Simulation summary

rev-vdW-DF2 run on Ra2SbTe2F3 in Aem2 finished: heat of formation = -2.4 eV per atom
r²SCAN+rVV10, for the best-conducting or the mean polarisation run on Th2SnTe in Fm-3m, no. 225 finished: lowest plasmon energy ħω_p (highest-conductivity or averaged polarization) = 14.85 eV
PBE run on YCBr in C2/m, no. 12, wavelength: 633, thickness: 10 finished: CIELAB yellow-blue coordinate b* = 5, chroma √(a*² + b*²) = 16, solar-weighted absorptance of a planar surface = 57 %, T_vis (daylight, 10 nm thick film) = 90 %, bandwidth of hyperbolic dispersion = 1.87 eV, absolute reflectance anisotropy between polarizations at 633 nm = 74 points
r²SCAN, averaged at 300 K run on HgZnGeS4 in I-4, no. 82 finished: avg. mh* = 1.00 m_0
phonons alone in PBEsol, at 300 K run on Zr4TlC3 in R-3m, no. 166 finished: electron MFP at 300 K = 13.0 nm
r²SCAN+rVV10 run on Ba4SbAsO in I4mm finished: net magnetization = 0.0 μ_B/atom
PET-MAD, anharmonic (SCPH), static frequency at 300 K, on a structure that the potential relaxed and DFT didn't run on La2Cu3InP4 in Pm, temperature: 300 finished: static frequency of the lowest Γ-point optical phonon at 300 K from SCPH with a machine-learned potential = 41 cm^-1
PBEsol with the coupling to phonons run on Li2TlIn in Fm-3m, no. 225 finished: Sommerfeld coefficient = 5.03 mJ/(mol K²)
G0W0 with spin-orbit coupling run on LiSb3O4I2 in P1, no. 1 finished: calculated bandgap energy = 3.1 eV
r2SCAN run on Rb2YbBeI6 in Cmc2_1, no. 36 finished: net magnetization = 0.0 μ_B/atom
r2SCAN run on SrCaZr2O6 in P2_1/m, no. 11 (remark: without LO-TO splitting) finished: highest Γ-point phonon frequency = 778 cm^-1
isotropic Eliashberg theory in PBEsol run on Zr2NbMoC4 in P-6m2, no. 187 finished: Tc (isotropic Migdal–Eliashberg) = 10.0 K
r2SCAN run on CaTiO3 in R3c finished: clamped-ion dielectric permittivity ε(∞) = 5.23, frequency of the softest optical mode at the Brillouin-zone center = 106 cm^-1, frequency of the highest optical mode at the Γ point (LO–TO splitting included) = 831 cm^-1 [experiment: CaTiO3 (perovskite, Pnma): electronic permittivity 6.3]
HSE06 run on Hg2P2Se6 in P-1, no. 2 finished: calculated bandgap energy = 1.8 eV
r2SCAN run on NaCa2Pd2 in Immm finished: lowest principal value of ρe-ph at 300 K from the r2SCAN functional = 4.79 uOhm cm, maximum-to-minimum directional resistivity ratio from the r²SCAN functional = 2.44, phonon-limited resistivity at 77 K from the Ziman formula (r2SCAN) = 1.48 uOhm cm, r2SCAN relative temperature coefficient of the electron-phonon resistivity, d(ln ρ)/dT, at 300 K = 0.347 % per K, r2SCAN Drude scattering time τ at 300 K = 31.5 fs, r2SCAN plasma frequency = 4.60 eV
DD-r²SCANH with spin-orbit coupling run on LaAcBr6 in P-6, no. 174 finished: calculated bandgap energy = 5.7 eV
r2SCAN run on RbMoSbO6 in Ima2 finished: volume per atom = 15 Å3/atom
r2SCAN run on GaTeI in Pna2_1, no. 33, gap: own, wavelength: 589, thickness: 500 finished: calculated energy of the absorption threshold above the fundamental gap = 0.17 eV, calculated Kane parameter Ep for the transition across the lowest direct bandgap = 0.27 eV, 589 nm refractive index = 2.96, birefringence at 589 nm = 0.404
HSE06 run on Hg2SnCl6 in C2/m finished: calculated bandgap energy = 3.3 eV
BSE on r²SCAN run on NH4Cl in P-43m finished: energy of the first Cl K-edge peak below the conduction band minimum (BSE) = -0.1 eV
HSE06 run on InGa4AsP4 in Imm2, no. 44 finished: calculated bandgap energy = 1.7 eV
r²SCAN+rVV10 run on SrLa2ON2 in P3m1, no. 156 finished: calculated bandgap energy = 1.5 eV
r2SCAN run on zinc gallate in I-42d, no. 122 finished: heat of formation = -1.9 eV per atom
r²SCAN+rVV10 run on MnGe3Se4 in R3m, no. 160 finished: min(E_non-FM) − EFM = -64 meV per magnetic atom